1. V2WRh in P4/mmm, (110) surface, 6.4 Å film: HISS+SOC (remark: doubtful: it includes the strain energy of another functional's geometry) surface energy per unit area 2.85 J/m^2
2. Sr3RuO6 in R-3, neutral O vacancy (site 2 of 2), 40-atom cell: r²SCAN+rVV10 density of states within about 0.4 eV of the Fermi energy 0.331 states/eV per atom, near-E_F spin polarization 98.01 %, M_tot per cell 10 μB, max. atomic spin moment m_s 1.532 μB
3. BaAg2Sb2 in P4/nmm, (110) surface, 7.2 Å film: hybrid DFT (HSE06) work function Φ 4.20 eV
4. Sr2InSn in Fm-3m, (110) surface, 5.6 Å film: vdW-DF-cx (remark: doubtful: it includes the strain energy of another functional's geometry) surface energy per unit area 0.64 J/m^2
5. I1 O1 Sc1 in C2/m, monoclinic, freestanding sheet, 2-layer: vdW-DF3-opt2 valence band maximum below the vacuum level 5.87 eV
6. Nb1 Ta4 W1 (110) surface in P4/mmm, tetragonal, 4.6 Å thick film: r²SCAN+SOC (remark: doubtful) density of states within about 0.2 eV of the Fermi energy 1.245 states/eV per atom
7. Be1 H1 Sb1 Sr1 (11-20) surface in P3m1, trigonal, 16.8 Å thick film: hybrid DFT (HSE06) calculated energy gap 1.68 eV
8. La2Pd6B in R-3m: DFT (PBEsol) K_0 136 GPa
9. Ca1 Zn5 Zr4 (101) surface in P4/mmm, tetragonal, 9.9 Å thick film: DFT-LDA work function Φ 3.91 eV
10. As4 La2 Mg1 Pd3 in P-4m2, tetragonal, Cd_Mg, 1 out of 4: optB88-vdW (remark: doubtful: it includes the strain energy of another functional's geometry) energy of substitution 0.96 eV
11. Al3 Nb2 Zn1 in P6_3/mmc, hexagonal, Li_Zn, 1 out of 6: DFT (PBEsol) density of states within about 0.4 eV of the Fermi energy 0.362 states/eV per atom
12. Al8 As7 Cd2 P1 S2 in Pm, monoclinic: PET-OMAD-S (machine-learned potential) K_0 68 GPa